r2SCAN, from the Fermi surface predicts that SnAuHf in P63mc has an average Drude plasma frequency of 3.26 eV.
r2SCAN+rVV10, from the Fermi surface predicts that LaY2IrI3 in P21/m has an average Drude plasma frequency of 1.29 eV.
r2SCAN, from the Fermi surface predicts that VPaB2 in Pnma has an average Drude plasma frequency of 1.79 eV.
r2SCAN, from the Fermi surface gives HgSrSi in Imma an average Drude plasma frequency of 3.96 eV.
r2SCAN, from the Fermi surface gives SnSiP in P-3m1 an average Drude plasma frequency of 4.59 eV.
r2SCAN, from the Fermi surface gives TiZr2Sb in I-4 an average Drude plasma frequency of 1.25 eV.
r2SCAN+rVV10, from the Fermi surface gives ReSc3C4 in Immm an average Drude plasma frequency of 2.59 eV.
r2SCAN+rVV10, from the Fermi surface gives RuMg2Y2 in I4/mmm an average Drude plasma frequency of 4.51 eV.
r2SCAN, from the Fermi surface predicts that FeReW in P3m1 has an average Drude plasma frequency of 5.51 eV.
r2SCAN+rVV10, from the Fermi surface gives Na2Hg3PbBi4 in P4/mmm an average Drude plasma frequency of 5.84 eV.
r2SCAN+rVV10, from the Fermi surface gives Ni3GaTe2 in P63/mmc an average Drude plasma frequency of 4.02 eV.
r2SCAN+rVV10, from the Fermi surface gives Ti8CO4 in P-4m2 an average Drude plasma frequency of 2.24 eV.
r2SCAN+rVV10, from the Fermi surface predicts that AlHf2 in I4/mcm has an average Drude plasma frequency of 3.65 eV.
r2SCAN, from the Fermi surface predicts that SrNiSn4 in Cmcm has an average Drude plasma frequency of 4.71 eV.
r2SCAN, from the Fermi surface gives Sc3MgO4 in Pm-3m an average Drude plasma frequency of 6.15 eV.
r2SCAN, from the Fermi surface predicts that Nb4N5 in I4/m has an average Drude plasma frequency of 5.07 eV.
r2SCAN, from the Fermi surface predicts that Sc2Zr12Ni10Cu41 in P-6 has an average Drude plasma frequency of 1.24 eV.
r2SCAN, from the Fermi surface predicts that Hf2ScSb in I-4 has an average Drude plasma frequency of 1.68 eV.
r2SCAN+rVV10, from the Fermi surface gives Al5Cu8Re2 in P-3m1 an average Drude plasma frequency of 5.02 eV.
r2SCAN+rVV10, from the Fermi surface gives In5Ti2 in P4/mbm an average Drude plasma frequency of 2.27 eV.
r2SCAN, from the Fermi surface gives Lu2Fe2Ge2C in C2/m an average Drude plasma frequency of 2.24 eV.
r2SCAN, from the Fermi surface gives CrB-type YSi an average Drude plasma frequency of 3.83 eV.
r2SCAN, from the Fermi surface predicts that CoScSi in Pnma has an average Drude plasma frequency of 1.50 eV.
r2SCAN+rVV10, from the Fermi surface predicts that La4H9 in I4/mmm has an average Drude plasma frequency of 2.72 eV.